Calculated properties

We ran DFT (r2SCAN) on a sodium yttrium oxide(0001) slab (R-3m) and found that its surface energy is 0.9 J/m².
When an A15 Mo3Ir(221) slab is calculated with DFT-PBEsol, the surface energy is 3.2 J/m².
When a Pb2Se11(001) slab (P1) is calculated with r²SCAN+rVV10, the surface energy is 0.1 J/m².
When a LiMg4HgSi(112) slab (P4/mmm) is calculated with DFT (r2SCAN), the surface energy is 0.8 J/m².
When a Mg6GeSb(001) slab (P4/nmm) is calculated with DFT (r2SCAN), the surface energy is 0.8 J/m².
We ran DFT (r2SCAN) on a TiAl5(11-20) slab (P6322) and found that its surface energy is 1.2 J/m².
When the (113) surface of NaRhPdSb (P4/nmm) is calculated with DFT-PBEsol, the surface energy is 0.7 J/m².
When the (210) surface of SrLaNb2O3N3 (Pmc21) is calculated with DFT (r2SCAN), the surface energy is 1.2 J/m².
When the (001) surface of Ti2OTe2 (I4/mmm) is calculated with r²SCAN+D4, the surface energy is 0.1 J/m².
When the (11-20) surface of Mg3Ga3N5 (R3m) is calculated with DFT (r2SCAN), the surface energy is 1.7 J/m².
We ran r²SCAN+rVV10 on the (331) surface of antifluorite Li2Te (Fm-3m) and found that its surface energy is 0.4 J/m².
When a tetrafluoromethane(211) slab (I-43m) is calculated with r²SCAN+rVV10, the surface energy is 0.1 J/m².
We ran DFT (r2SCAN) on a Sr2LaAlO5(100) slab (P21/c) and found that its surface energy is 1.0 J/m².
We ran r²SCAN+rVV10 on the (100) surface of CsLiMg3Bi2Se (Aem2) and found that its surface energy is 0.3 J/m².
When a HgZn7Te8(331) slab (F-43m) is calculated with DFT (r2SCAN), the surface energy is 0.4 J/m².
When a BaAlGe(10-12) slab (P63/mmc) is calculated with DFT (r2SCAN), the surface energy is 0.6 J/m².